* HfPtSSe3 in Pm, sheet, 1 layer: PBE+D3(BJ) formation energy -0.7 eV/atom
* ScAlN2 in Pmmn: DFT-LDA formation energy -1.9 eV/atom
* ordered Ge0.5Si0.5C in R3m, No. 160: DFT-LDA (remark: doubtful: it includes the strain energy of another functional's geometry) formation energy 0.3 eV/atom
* ordered Hg0.125Zn0.875Se0.5S0.5 in Pm, No. 6: DFT (PBE) formation energy -0.7 eV/atom